Formula & Symmetry & Functional & Remark & Result & experiment \\
\hline
monoclinic lithium triniobate & No. 14 & DFT-LDA & of the electrons alone, at long wavelengths & refractive index 2.40; birefringence 0.0981 & - \\
orthorhombic Cd4P2I3 & No. 61 & r²SCAN+D3 & - & theoretical least direct gap 2.00 eV & - \\
vysotskite (PdS) & P42/m & HSEsol & - & energy of formation -0.58 eV/atom & formation enthalpy -77 kJ/mol (tetragonal) \\
rhombohedral manganese selenophosphate & No. 148 & vdW-DF3-opt2 & - & energy of formation -0.23 eV/atom & - \\